According to r2SCAN+rVV10, RhAs4 [Ia-3d] has a magnetic moment per atom of 0.0 μB/atom.